Within DFT (r2SCAN), TaNb2N3 (P-6m2) is found to have a density of 10.44 g/cm³, an energy above competing phases of 14 meV/atom, a cohesive energy of 7.20 eV/atom and a states at Fermi level of 0.05 per eV per atom. BiSbTe3(0 0 1) surface (#10) was studied in HSE06, as a correction to r2SCAN+rVV10, where its ionisation energy by HSE06 equals 4.86 eV and its electron affinity by HSE06 at the most stable face equals 4.38 eV. Cs3K3Ba4Ta2O12 (#22) was studied in r2SCAN+rVV10, where its calculated band gap equals 3.25 eV. Within DFT (r2SCAN), LaCoSi3(1 0 -4) surface (#12) (spin polarization neglected) is found to have a surface energy of 1.23 J/m2. Within hybrid DFT (HSE06), NaYBe13Se15 (#188) is found to have a formation energy of -0.55 eV/atom. Within r2SCAN+rVV10, LiCuZnSnS4 (I-4) is found to have a formation energy of -0.80 eV/atom. Within DFT (r2SCAN), Mg25Al2O28 (#166) is found to have a formation energy of -2.96 eV/atom. Within DFT (r2SCAN), Tl3VO4 (#173) is found to have a density of 7.02 g/cm³, an energy above competing phases of -42 meV/atom and a cohesive energy of 4.47 eV/atom. Within DFT (r2SCAN), Hf4Pt4InSb3(1 0 0) surface (#215) is found to have a surface energy of 1.36 J/m2. Within r2SCAN+U, Rb5LiPu6Cl36 (#146) (remark: the magnetic order is undecided) is found to have a largest atomic moment of 3.29 μB, a magnetisation of 0.00 T and a lead of parallel spins over the best other order of -1 meV per magnetic atom. GaAlTe2 (#186) was studied in optB86b-vdW, where its volume equals 30.8 Å³/atom. Within DFT (r2SCAN), W5ReSi (P4/nmm) is found to have a density of 17.70 g/cm³, an energy above competing phases of 22 meV/atom, a cohesive energy of 7.51 eV/atom and a states at Fermi level of 0.48 per eV per atom. Nb8W5Ir3 (#47) was studied in DFT (r2SCAN), where its volume equals 16.6 Å³/atom. Co4Ge(01-18) surface (#166) was studied in DFT (r2SCAN), where its work function equals 4.78 eV. Na2Si25C24H15I (#1) was studied in DFT (r2SCAN), where its bulk modulus equals 55 GPa. Within hybrid DFT (HSE06), GdHg11PSe4S7 (#7) is found to have a calculated band gap of 1.08 eV. corundum-type Mg4Ta2O9(0001) surface (#165) (slab: large) was studied in the study of adsorption in HSE06+D4 (starting from r2SCAN's structures), where its adsorption energy of OH by HSE06+D4 equals 2.05 eV. dolomite-type MgSn(BO3)2 was studied in DFT (r2SCAN), where its density equals 4.51 g/cm³, its energy above competing phases equals -22 meV/atom and its cohesive energy equals 5.95 eV/atom. Within r2SCAN+U, WTeO6 (#74) is found to have a volume of 16.3 Å³/atom. NiPtSi2(0 0 1) surface (#11) (spin polarization neglected) was studied in DFT (r2SCAN), where its surface energy equals 1.58 J/m2. Pd3As (#62) was studied in hybrid DFT (HSE06), where its volume equals 15.6 Å³/atom. CaY2HfTe6 (C2/m) was studied in hybrid DFT (HSE06), where its calculated least direct gap equals 2.09 eV and its calculated band gap with spin-orbit coupling equals 1.05 eV. Within hybrid DFT (HSE06), Na18Ca2Mg20RhBi19 (#75) is found to have a calculated band gap of 0.00 eV. Within DFT (r2SCAN), the (101) surface of Be2SiC2 (P42/nmc) is found to have a surface energy of 1.89 J/m2.